crystal & symmetry & case & theory & remark & result & experimental value \\
\hline
Ca$_{4}$O$_{3}$F$_{2}$ & C2/m, #12 & at a temperature of 300 K & DFT (r2SCAN) & - & κ$_{lat}$ (a axis) 6.6 W m⁻¹ K⁻¹; LTC along the b-axis 11 W m⁻¹ K⁻¹; lattice thermal conductivity along [001] 6.6 W m⁻¹ K⁻¹ & - \\
isoferroplatinum (Pt$_{3}$Fe) & - & at a temperature of 600 K & DFT (r2SCAN) & metallic, and in good metals electrons carry most of the heat; by PBEsol, their part is 33 W/(m K) at 300 K; the lattice part leaves out scattering by electrons, so may be too high & lattice contribution to the thermal conductivity 2.6 W m⁻¹ K⁻¹; lattice thermal conductivity κ$_{l}$ in the absence of isotopic disorder 2.6 W m⁻¹ K⁻¹; lattice thermal conductivity at a grain size of 100 nm 2.1 W m⁻¹ K⁻¹; phonon thermal diffusivity D$_{ph}$ 0.92 mm²/s; isochoric volumetric heat capacity 2.80 MJ/(m³ K); heat-capacity-weighted anharmonic linewidth-to-frequency ratio in percent 4.1 & - \\
CrCuBaTe$_{3}$ & P2$_{1}$/m, #11 & at a temperature of 300 K & r2SCAN+rVV10 & - & lattice contribution to the thermal conductivity 1.8 W m⁻¹ K⁻¹; lattice thermal conductivity κ$_{l}$ in the absence of isotopic disorder 1.8 W m⁻¹ K⁻¹; lattice thermal conductivity at a grain size of 100 nm 1.3 W m⁻¹ K⁻¹; phonon thermal diffusivity D$_{ph}$ 1.3 mm²/s; isochoric volumetric heat capacity 1.43 MJ/(m³ K); heat-capacity-weighted anharmonic linewidth-to-frequency ratio in percent 2.5 & - \\
SrMg2MoN4 & Pmn21 & at 300 K & DFT (r2SCAN) & - & lattice contribution to the thermal conductivity 8.5 W m⁻¹ K⁻¹; lattice thermal conductivity κ$_{l}$ in the absence of isotopic disorder 8.6 W m⁻¹ K⁻¹; lattice thermal conductivity at a grain size of 100 nm 4.4 W m⁻¹ K⁻¹; phonon thermal diffusivity D$_{ph}$ 4.0 mm²/s; isochoric volumetric heat capacity 2.11 MJ/(m³ K); heat-capacity-weighted anharmonic linewidth-to-frequency ratio in percent 1.3 & - \\
InAsS & P21/m & at 300 K & r2SCAN+rVV10 & - & lattice contribution to the thermal conductivity 1.5 W m⁻¹ K⁻¹; lattice thermal conductivity κ$_{l}$ in the absence of isotopic disorder 1.5 W m⁻¹ K⁻¹; lattice thermal conductivity at a grain size of 100 nm 1.4 W m⁻¹ K⁻¹; phonon thermal diffusivity D$_{ph}$ 0.83 mm²/s; isochoric volumetric heat capacity 1.80 MJ/(m³ K); heat-capacity-weighted anharmonic linewidth-to-frequency ratio in percent 7.7 & - \\
wurtz-stannite SnCdLi$_{2}$S$_{4}$ & - & at a temperature of 300 K & DFT (r2SCAN) & - & κ$_{lat}$ (a axis) 7.8 W m⁻¹ K⁻¹; LTC along the b-axis 3.3 W m⁻¹ K⁻¹; lattice thermal conductivity along [001] 5.6 W m⁻¹ K⁻¹ & - \\
6H-zinc sulphide & - & at a temperature of 600 K & DFT (r2SCAN) & - & lattice contribution to the thermal conductivity 12 W m⁻¹ K⁻¹; lattice thermal conductivity κ$_{l}$ in the absence of isotopic disorder 13 W m⁻¹ K⁻¹; lattice thermal conductivity at a grain size of 100 nm 5.6 W m⁻¹ K⁻¹; phonon thermal diffusivity D$_{ph}$ 6.0 mm²/s; isochoric volumetric heat capacity 2.06 MJ/(m³ K); heat-capacity-weighted anharmonic linewidth-to-frequency ratio in percent 4.1 & - \\
α-P3N5 & C2/c & at 300 K & DFT (r2SCAN) & - & lattice contribution to the thermal conductivity 9.9 W m⁻¹ K⁻¹; lattice thermal conductivity κ$_{l}$ in the absence of isotopic disorder 9.9 W m⁻¹ K⁻¹; lattice thermal conductivity at a grain size of 100 nm 7.6 W m⁻¹ K⁻¹; phonon thermal diffusivity D$_{ph}$ 5.4 mm²/s; isochoric volumetric heat capacity 1.82 MJ/(m³ K); heat-capacity-weighted anharmonic linewidth-to-frequency ratio in percent 1.5 & - \\
yttrium lithium fluoride & I4$_{1}$/a, #88 & at a temperature of 300 K & DFT (r2SCAN) & - & lattice contribution to the thermal conductivity 5.7 W m⁻¹ K⁻¹; lattice thermal conductivity κ$_{l}$ in the absence of isotopic disorder 5.7 W m⁻¹ K⁻¹; lattice thermal conductivity at a grain size of 100 nm 4.0 W m⁻¹ K⁻¹; phonon thermal diffusivity D$_{ph}$ 2.0 mm²/s; isochoric volumetric heat capacity 2.91 MJ/(m³ K); heat-capacity-weighted anharmonic linewidth-to-frequency ratio in percent 2.1 & thermal conductivity 6 W/(m K) (laser rod material) \\
SrZn(SO4)2 & R-3 & at 300 K & DFT (r2SCAN) & - & κ$_{lat}$ (a axis) 2.0 W m⁻¹ K⁻¹; LTC along the b-axis 2.0 W m⁻¹ K⁻¹; lattice thermal conductivity along [001] 1.6 W m⁻¹ K⁻¹ & - \\
RhIn$_{2}$S$_{4}$ & Imma, #74 & at a temperature of 300 K & DFT (r2SCAN) & metallic, and in good metals electrons carry most of the heat; the lattice part leaves out scattering by electrons, so may be too high & lattice contribution to the thermal conductivity 3.6 W m⁻¹ K⁻¹; lattice thermal conductivity κ$_{l}$ in the absence of isotopic disorder 3.7 W m⁻¹ K⁻¹; lattice thermal conductivity at a grain size of 100 nm 2.2 W m⁻¹ K⁻¹; phonon thermal diffusivity D$_{ph}$ 2.0 mm²/s; isochoric volumetric heat capacity 1.78 MJ/(m³ K); heat-capacity-weighted anharmonic linewidth-to-frequency ratio in percent 1.8 & - \\
rutile magnesium fluoride & - & at a temperature of 300 K & DFT (r2SCAN) & - & lattice contribution to the thermal conductivity 22 W m⁻¹ K⁻¹; lattice thermal conductivity κ$_{l}$ in the absence of isotopic disorder 23 W m⁻¹ K⁻¹; lattice thermal conductivity at a grain size of 100 nm 17 W m⁻¹ K⁻¹; phonon thermal diffusivity D$_{ph}$ 7.2 mm²/s; isochoric volumetric heat capacity 3.08 MJ/(m³ K); heat-capacity-weighted anharmonic linewidth-to-frequency ratio in percent 1.2 & thermal conductivity 14.7 W/(m K) (ceramic, 300 K, hot pressed) \\